DFT results

formula	symmetry	case	functional	remark	result	experiment
perovskite strontium hafnium sulfide(100) slab	Pnma, #62	t_film = 3.5 Å	vdW-DF3-opt1	doubtful: it includes the strain energy of another functional's geometry	surface energy 1.10 J/m²	-
Mg3MnN3	Cmcm	-	MVS	-	largest spin moment on one atom 2.034 μB	-
Co4Ir3(001) slab	I4/mmm, #139	t_film = 12.2 Å	DFT-PBEsol	-	calculated band gap 0.00 eV	-
RuZn6	Fm-3m, #225	Cu_Zn defect, site fraction 1/24	DFT-r2SCAN	-	density of states within about 0.4 eV of the Fermi level 0.324 states/eV per atom	-
S2SeTeTl8	P-1, #2	-	DFT-r2SCAN	-	transverse speed of sound in a polycrystal 0.984 km/s; elastic Debye temperature 101.5 K	-
MgPb7Se8	P-1, #2	-	DFT-r2SCAN	-	lattice constant a 4.305 Å; lattice constant b 7.509 Å; lattice constant c 14.28 Å	-
Hf2TiS5Se	-	sheet	DFT-r2SCAN	-	electron affinity 5.53 eV	-
Al2CaZn2	I4/mmm, #139	neutral Ca_Al defect, 25-atom simulation cell, with respect to the elemental phases	PET-MAD-S 1.6 (machine-learned potential)	-	formation energy 1.47 eV	-
CoPd	P-6m2, #187	-	TASK	-	calculated band gap 0.00 eV	Pd0.5Co0.5 (alloy): band gap = 0 eV (metallic, no gap)
MoRuGe	-	(11-20) film, about 8 Å thick (on the ordered crystal's own axes), with W for the outermost Ru	HSEsol	-	work function 4.79 eV	-
Rh8Sn(100) slab	I4/mmm, #139	t_film = 8.1 Å	DFT-PBEsol	-	density of states within about 0.2 eV of the Fermi level 1.766 states/eV per atom	-
CFLaO3	P-62m, #189	-	DFT-r2SCAN	-	lattice constant a 7.245 Å; lattice constant c 4.924 Å; density 4.851 g/cm³; mean distance to the nearest neighbour 1.655 Å; mean distance from C to its 3 nearest neighbours 1.289 Å	-
BiIn4	C2/m, #12	-	HSE12s	-	calculated band gap 0.00 eV	-
AgAl3Ta2	P63/mmc, #194	neutral Ag_Ta defect, supercell of 36 atoms	DFT (LDA)	-	density of states within about 0.4 eV of the Fermi level 0.354 states/eV per atom	-
As4CuLiPd2Sr4	Imm2, #44	-	PET-OMat-S (machine-learned potential)	-	formation energy -0.93 eV per atom	-
STeW	-	neutral Va_S defect in a sheet, 36-atom simulation cell, with respect to the elemental phases	DFT-r2SCAN	-	formation energy 3.21 eV	-